DFT results

hexagonal B₂CaPt₆ [P6/mmm, #191] was studied in SevenNet-0 (machine-learned potential), where its shear modulus (Hill average) equals 23.94 GPa, its Young's modulus (Hill average) equals 68.38 GPa, its elastic constant C11 equals 219.1 GPa, its elastic constant C12 equals 128.9 GPa, its elastic constant C13 equals 108.3 GPa and its elastic constant C33 equals 306.6 GPa.
Within MACE-MPA-0 (machine-learned potential), Hf2FeZn3 [R-3m] is found to have a shear modulus (Hill average) of 54.87 GPa, a Young's modulus (Hill average) of 141.8 GPa, an elastic constant C11 of 175.9 GPa, an elastic constant C12 of 96.33 GPa, an elastic constant C13 of 70.56 GPa and an elastic constant C33 of 198.4 GPa.
Within PET-OMat-S (machine-learned potential), hexagonal AlGaZn₃ [P6₃mc, #186] is found to have a shear modulus (Hill average) of 9.80 GPa, a Young's modulus (Hill average) of 27.94 GPa, an elastic constant C11 of 79.22 GPa, an elastic constant C12 of 56.64 GPa, an elastic constant C13 of 56.79 GPa and an elastic constant C33 of 66.65 GPa.
tetragonal AlAs₂BaCu [I-4m2, #119] was studied in PET-OMAD-S (machine-learned potential), where its shear modulus (Hill average) equals 26.81 GPa, its Young's modulus (Hill average) equals 69.75 GPa, its elastic constant C11 equals 126.9 GPa, its elastic constant C12 equals 23.55 GPa, its elastic constant C13 equals 35.34 GPa and its elastic constant C33 equals 87.58 GPa.
RhCo7 [Fm-3m] was studied in PET-OMat-S (machine-learned potential), where its shear modulus (Hill average) equals 89.01 GPa, its Young's modulus (Hill average) equals 226.2 GPa, its elastic constant C11 equals 229.7 GPa, its elastic constant C12 equals 131.7 GPa, its elastic constant C44 equals 132.6 GPa and its Poisson's ratio (Hill average) equals 0.271.
Within MACE-MPA-0 (machine-learned potential), tetragonal Au₂PdZn [P4/mmm, #123] is found to have a shear modulus (Hill average) of 24.03 GPa, a Young's modulus (Hill average) of 67.84 GPa, an elastic constant C11 of 136.6 GPa, an elastic constant C12 of 115.8 GPa, an elastic constant C13 of 129.9 GPa and an elastic constant C33 of 146.7 GPa.
Within MACE-MPA-0 (machine-learned potential), AgIn2AsS2 [I-4m2] is found to have a shear modulus (Hill average) of 16.16 GPa, a Young's modulus (Hill average) of 43.85 GPa, an elastic constant C11 of 79.11 GPa, an elastic constant C12 of 30.91 GPa, an elastic constant C13 of 44.64 GPa and an elastic constant C33 of 61.93 GPa.
YAlF6 [Fm-3m] was studied in SevenNet-0 (machine-learned potential), where its shear modulus (Hill average) equals 42.18 GPa, its Young's modulus (Hill average) equals 110.0 GPa, its elastic constant C11 equals 231.7 GPa, its elastic constant C12 equals 24.87 GPa, its elastic constant C44 equals 20.77 GPa and its Poisson's ratio (Hill average) equals 0.304.
Within PET-OMAD-S (machine-learned potential), MgAg2Sn [P4/mmm] is found to have a shear modulus (Hill average) of 23.14 GPa, a Young's modulus (Hill average) of 62.66 GPa, an elastic constant C11 of 108.2 GPa, an elastic constant C12 of 45.66 GPa, an elastic constant C13 of 57.28 GPa and an elastic constant C33 of 106.7 GPa.
Within PET-OMAD-S (machine-learned potential), tetragonal AlCaGaZn₂ [I-4m2, #119] is found to have a shear modulus (Hill average) of 36.64 GPa, a Young's modulus (Hill average) of 91.73 GPa, an elastic constant C11 of 99.30 GPa, an elastic constant C12 of 33.61 GPa, an elastic constant C13 of 45.82 GPa and an elastic constant C33 of 108.2 GPa.
Within r²SCAN, tetragonal Co₂IrTi₃ [P4/mmm, #123] (remark: doubtful) is found to have a shear modulus (Hill average) of 90.24 GPa, a Young's modulus (Hill average) of 233.3 GPa, an elastic constant C11 of 290.2 GPa, an elastic constant C12 of 137.0 GPa, an elastic constant C13 of 130.6 GPa and an elastic constant C33 of 311.0 GPa.
Within PET-OMat-S (machine-learned potential), SrCaSn2Te3S [Pm] is found to have a shear modulus (Hill average) of 17.62 GPa, a Young's modulus (Hill average) of 43.93 GPa, a highest zone-centre vibration of the computed cell of 201.2 cm⁻¹, an energy of mixing from SrCaSn2Te4 and SrCaSn2S4 in the P2/m structure of 26.07 meV/atom, a Poisson's ratio (Hill average) of 0.246 and a longitudinal speed of sound in a polycrystal of 3.283 km/s.
Within MACE-MPA-0 (machine-learned potential), trigonal Al₂Au₂BaMg [P-3m1, #164] is found to have a shear modulus (Hill average) of 26.75 GPa, a Young's modulus (Hill average) of 69.18 GPa, an elastic constant C11 of 110.9 GPa, an elastic constant C12 of 51.08 GPa, an elastic constant C13 of 31.04 GPa and an elastic constant C33 of 72.65 GPa.
Within MACE-MPA-0 (machine-learned potential), Pd5Pt [P4/mmm] is found to have a shear modulus (Hill average) of 51.98 GPa, a Young's modulus (Hill average) of 140.7 GPa, an elastic constant C11 of 258.5 GPa, an elastic constant C12 of 86.87 GPa, an elastic constant C13 of 140.9 GPa and an elastic constant C33 of 191.7 GPa.
CaAg2SiSe3S [P1] was studied in GGA-PBEsol (remark: doubtful: it relaxed to a cell whose proportions differ from the given one's by over 8%), where its shear modulus (Hill average) equals 11.98 GPa, its Young's modulus (Hill average) equals 32.85 GPa, its highest zone-centre vibration of the computed cell equals 488.5 cm⁻¹, its energy of mixing from CaAg2SiSe4 and CaAg2SiS4 in the I222 structure equals 0.648 meV/atom, its Poisson's ratio (Hill average) equals 0.371 and its longitudinal speed of sound in a polycrystal equals 3.400 km/s.
trigonal Br₆CdInRb [P312, #149] was studied in SevenNet-l3i5 (machine-learned potential), where its shear modulus (Hill average) equals 4.83 GPa, its Young's modulus (Hill average) equals 12.70 GPa, its elastic constant C11 equals 24.13 GPa, its elastic constant C12 equals 12.72 GPa, its elastic constant C13 equals 6.14 GPa and its elastic constant C33 equals 13.28 GPa.
Within MACE-MPA-0 (machine-learned potential), Cu2MnSbS4 [I-42m] is found to have a shear modulus (Hill average) of 3.62 GPa, a Young's modulus (Hill average) of 10.64 GPa, an elastic constant C11 of 71.10 GPa, an elastic constant C12 of 56.28 GPa, an elastic constant C13 of 52.06 GPa and an elastic constant C33 of 61.95 GPa.
Within GGA-PBEsol, cubic AgAlInLa [F-43m, #216] is found to have a shear modulus (Hill average) of 4.85 GPa, a Young's modulus (Hill average) of 14.22 GPa, an elastic constant C11 of 81.83 GPa, an elastic constant C12 of 61.70 GPa, an elastic constant C44 of 2.83 GPa and a Poisson's ratio (Hill average) of 0.465.
orthorhombic CaIn₂O₄ [Cmcm, #63] was studied in GGA-PBEsol, where its shear modulus (Hill average) equals 65.70 GPa, its Young's modulus (Hill average) equals 171.5 GPa, its Poisson's ratio (Hill average) equals 0.305, its longitudinal speed of sound in a polycrystal equals 6.101 km/s and its transverse speed of sound in a polycrystal equals 3.232 km/s.
Within MACE-MPA-0+D3(BJ) (machine-learned potential), GaAlB2As4 [Amm2] is found to have a shear modulus (Hill average) of 37.12 GPa, a Young's modulus (Hill average) of 96.62 GPa, a Poisson's ratio (Hill average) of 0.301, a Vickers hardness (empirical estimate) of 5.605 GPa, a longitudinal speed of sound in a polycrystal of 5.186 km/s and a transverse speed of sound in a polycrystal of 2.765 km/s.
Within PET-OMat-S (machine-learned potential), HfTaNi2Ge4 [P4mm] is found to have a shear modulus (Hill average) of 66.99 GPa, a Young's modulus (Hill average) of 174.0 GPa, an elastic constant C11 of 210.2 GPa, an elastic constant C12 of 112.3 GPa, an elastic constant C13 of 111.7 GPa and an elastic constant C33 of 205.8 GPa.
NiPdAg2O4 [P2/m] was studied in HSE, where its shear modulus (Hill average) equals 41.57 GPa, its Young's modulus (Hill average) equals 113.1 GPa, its highest zone-centre vibration of the computed cell equals 689.6 cm⁻¹, its Poisson's ratio (Hill average) equals 0.360, its longitudinal speed of sound in a polycrystal equals 5.080 km/s and its transverse speed of sound in a polycrystal equals 2.377 km/s.
trigonal As₂Pd₂Y [P-3m1, #164] was studied in PET-OMat-S (machine-learned potential), where its shear modulus (Hill average) equals 21.18 GPa, its Young's modulus (Hill average) equals 59.06 GPa, its elastic constant C11 equals 133.1 GPa, its elastic constant C12 equals 64.64 GPa, its elastic constant C13 equals 77.94 GPa and its elastic constant C33 equals 131.6 GPa.
rhombohedral CdLa₂O₆Pb [R3, #146] was studied in MACE-MPA-0 (machine-learned potential), where its shear modulus (Hill average) equals 33.07 GPa, its Young's modulus (Hill average) equals 88.58 GPa, its elastic constant C11 equals 173.8 GPa, its elastic constant C12 equals 104.0 GPa, its elastic constant C13 equals 61.96 GPa and its elastic constant C33 equals 92.87 GPa.